DFT results

According to WC, a Sc_Zn center in zinc-blende TeZn (1/16 substitution) (remark: doubtful: the moment doesn't fit the electron count, so bands are partly filled on this k-mesh) has a total magnetization of the cell of 0.750 Bohr magnetons and a maximum site-projected spin moment of 0.596 Bohr magnetons. According to DFT-r2SCAN, CuNi2Ru [P4/mmm, #123] has a computed band gap of 0.00 eV. At the r2SCAN+rVV10 level, Ca4HfPtO8 [P2/m] (remark: doubtful) shows a directionally averaged hole effective mass (harmonic mean) of 4.282 mₑ. At the DFT-r2SCAN level, a Pb_Cu center (6-fold site) in CaCu4P2 [R-3m, #166] (1/16 substitution) shows a density of electronic states g(E) within roughly 0.4 eV on either side of the Fermi level of 0.171 states/eV per atom. According to MACE-MPA-0 (machine-learned potential), HfMgO4Zn [Cm, #8] has a bulk elastic modulus of 144 GPa. According to DFT-HSE06, InAl4N4Sb [I-4] has a volume per atom of 13.9 Å³ per atom. According to BEEF-vdW, Ca2MgNi4Sb3 [P-4m2, #115] has a density of electronic states g(E) within roughly 0.4 eV on either side of the Fermi level of 0.561 states/eV per atom. According to DFT-HSE06, a Sb_Se center in a sheet of ordered GaSe0.5S0.5 (1/8 substitution) (remark: doubtful) has an electron affinity of 5.31 eV. At the DFT-HSE06 level, a Pt_Ge (q = 0) center in Ge2PtZr6 [P31m, #157] (calculated in a cell of 27 atoms) shows a density of electronic states g(E) within roughly 0.4 eV on either side of the Fermi level of 0.707 states/eV per atom. According to HSE12, a (001)-oriented surface of AgF4Mg [P21/c, #14] (8.1 Å thick) has a computed band gap of 0.00 eV. According to DFT-HSE06, an Al_Ge center in AuGeLaSr [F-43m, #216] (1/8 substitution) has a density of electronic states g(E) within roughly 0.4 eV on either side of the Fermi level of 0.225 states/eV per atom. At the r2SCAN+SOC level, GaAlBi2 [R3m] shows a density of electronic states g(E) within roughly 0.4 eV on either side of the Fermi level of 0.076 states/eV per atom. According to PBEsol+D3, a V_Cs (q = 0) center in CsCu3K2Sb2 [R-3m, #166] (vs. pure elements, 32 atoms/cell) (remark: doubtful: it includes the strain energy of another functional's geometry) has an energy of formation of 2.63 eV. At the WC level, ordered V3Te0.5Se0.5 [Pm-3, #200] shows an E_form of -0.16 eV atom⁻¹. According to r2SCAN+D3(BJ), a N_O center (site 1 of 4) in K3O14V5 [P31m, #157] (1/28 substitution) has a computed widest band gap in the vicinity of the Fermi level of 1.413 eV and a computed occupied-unoccupied gap of 0.000 eV. According to DFT-r2SCAN, the (110) surface of NbRh [Pmma] (3.7 Å film) has an electron work function of 3.89 eV. According to BEEF-vdW, a (110)-oriented surface of Cu2MgS2Se2Si [Fmm2, #42] (13.8 Å thick) has an electron affinity of 4.58 eV. At the MACE-MPA-0 (machine-learned potential) level, a Ce_La center in B4LaRu4 [P42/n, #86] (1/4 substitution) shows an energy of substitution of -0.12 eV. At the DFT-PBEsol level, Pb substituting for Mg (12-fold site) in SrMg6Zn4 [P-6m2] (1 in 18) shows an energy of substitution of 0.03 eV. At the DFT-PBEsol level, a N_i (q = 0) center in Al2InIr3 [P4/mmm, #123] (calculated in a cell of 24 atoms) shows a density of electronic states g(E) within roughly 0.4 eV on either side of the Fermi level of 0.283 states/eV per atom. At the HSE12s level, a Pd_Ru center in CoRu2 [P-3m1, #164] (1/18 substitution) shows a density of electronic states g(E) within roughly 0.4 eV on either side of the Fermi level of 0.521 states/eV per atom, a spin polarization near the Fermi level of -2.79 % and a maximum site-projected spin moment of 2.626 Bohr magnetons. At the optPBE-vdW level, Co2Fe5Ni [I4/mmm, #139] shows a density of electronic states g(E) within roughly 0.4 eV on either side of the Fermi level of 0.907 states/eV per atom, a spin polarization near the Fermi level of -58.76 % and a maximum site-projected spin moment of 2.670 Bohr magnetons. At the DFT-r2SCAN level, a neutral C vacancy (next to 6 Hf) in Hf3TiC2N2 [P4/mmm] (32-atom cell, from the pure elements) shows an energy of formation of 2.24 eV. According to BLYP+D3, a (100)-oriented surface of Cl2Li [P-1, #2] (17.5 Å thick) has an electron affinity of 4.06 eV.